Calculated properties

According to r²SCAN, for the best-conducting or the mean polarisation, delta-TiN has a lowest plasmon energy (best-conducting or mean polarization) of 2.74 eV.
According to r2SCAN, HfReSi in P-62m, #189 has a root-mean-square Fermi speed ⟨v_F²⟩^(1/2) of 3.95 10⁵ m/s, a plasma frequency ωp along a of 1.80 eV, a plasma frequency ωp along b of 1.80 eV and an unscreened plasma frequency along c of 3.19 eV.